DFT results

Formula	Theory	Remark	Segregation energy from the energetically most favorable site in bulk gold (negative if exothermic) [eV]
Ga grain boundary diffusion along the Σ9 (221)[11̄0] symmetric tilt boundary in fcc Au	DFT (PBEsol)	the same calculation in r2SCAN missed its lab check	-0.34